[DD-RSH-CAM] beta-Ga₂O₃ (C2/m, monoclinic), Be_Ga defect, 4i Wyckoff site, 4 O neighbours, mean distance 1.85 Å: nearest-neighbour Be–O distance, charge state +3 = 1.52 Å, displacement of Be from the lattice site in charge state +3 = 1.63 Å, nearest-neighbour Be–O distance, charge state +2 = 1.53 Å, displacement of Be from the lattice site in charge state +2 = 0.43 Å, nearest-neighbour Be–O distance, charge state +1 = 1.57 Å, displacement of Be from the lattice site in charge state +1 = 0.40 Å